Computed values

At the the learned potential PET-MAD, at its own relaxed structure and not DFT's level, orthorhombic Al2Mo in No. 63 shows a V0 (MLIP-relaxed structure) of 15.03 Å³/atom, a MLFF-predicted E_form after MLFF relaxation of -0.309 eV atom⁻¹ and a MLIP energy above competing phases (MLIP-relaxed structures) of 43 meV per atom.
According to r2SCAN+U, orthorhombic Cu3O12WY4 in No. 18 has a modulus of elasticity in shear of 62 GPa and an E of 161 GPa.
At the r²SCAN level, triclinic Ga2NbO5 in No. 2 shows a volume per atom of 10.8 Å³/atom.
According to r2SCAN+U+rVV10, orthorhombic Cl6Fe2Ni in No. 58 has a net magnetization of 0.00 μB per atom.